Computed values

compound	space group	system	method	result
SrCo2Fe(PO4)3	Imma	-	r²SCAN+U	rms vibrational amplitude of O in the a direction at 298 K 0.086 Å; RMS atomic displacement (O, b axis, 298 K) 0.081 Å; 298 K rms displacement ⟨u_c²⟩^(1/2) of oxygen atoms 0.082 Å
hexagonal GST-225	P-3m1, #164	Ge 3d5/2 core electrons	DFT-HSE06	VBM-referenced binding energy (BE) 29.40 eV
AgInO8Se2	C2/m, #12	mobile electrons	r²SCAN + spin-orbit coupling	maximum PF/τ at 300 K 2.7 ×10¹⁰ W/(m K² s); maximum PF/τ at 600 K 7.5 ×10¹⁰ W/(m K² s); maximum PF/τ at 900 K 13 ×10¹⁰ W/(m K² s)
C3Ca2K2O9	R3, #146	-	DFT-r2SCAN	max. longitudinal piezo coefficient e 0.45 C/m2; maximum d_33 over all directions 15.6 pC/N; highest shear-mode piezoelectric charge coefficient 31.3 pC/N; magnitude of d_h 0.6 pC/N; effective g_33 along the optimum direction 184 mV m/N; highest thickness coupling coefficient k_t² 3.9 %